Simulation summary

Crystal  Space group  Case  Functional  Result
marcasite-type OsP2  Pnnm  -  GW (G0W0 from PBE)  calculated smallest direct gap 1.126 eV
monoclinic InGaAlAs$_3$  No. 8  -1% strain applied along the [001] axis  PBEsol+D3  hole mass (harmonic mean over directions) 0.118 m_e
MgCd3Sn2O6  P3m1  on the lattice of MgCd3Zn2O6  revTPSS  density of states within about 0.4 eV of the Fermi level 0.153 states/eV per atom
tetragonal Ru$_2$Co$_2$Cu$_3$Al$_7$  No. 99  -  DFT (LDA)  net moment 0.00 μB per atom
tetragonal AuZn$_2$  No. 139  +0.75% strain applied along the [110] axis  PET-MAD-S 1.6 (machine-learned potential)  volume 15.3 Å³ per atom
hexagonal Pt$_4$GeV  No. 187  +1.2% (0001) biaxial strain  AM05  volume 14.9 Å³ per atom
rhombohedral ordered Sc$_{0.8}$In$_{0.2}$N  No. 166  -  BLYP  volume 12.2 Å³ per atom
tetragonal PbTi$_2$SnO$_6$  No. 123  -  DFT-PBE  hole mass (harmonic mean over directions) 0.417 m_e
rhombohedral AgNbS$_3$  No. 161  +2.4% strain applied along the [1$\bar{1}$00] axis  DFT-PBEsol  mean transverse strain -0.997 %
monoclinic Al$_6$N$_5$Sb  No. 8  -  PET-OMat-S (machine-learned potential)  energy of formation -0.85 eV per atom
monoclinic ordered CdS$_{0.25}$Se$_{0.5}$Te$_{0.25}$  No. 6  +0.75% (010) biaxial strain  PET-MAD-S 1.6 (machine-learned potential)  volume 29.6 Å³ per atom
trigonal Sr$_3$ZrTi$_2$O$_9$  No. 164  -  B3LYP  calculated band gap 4.04 eV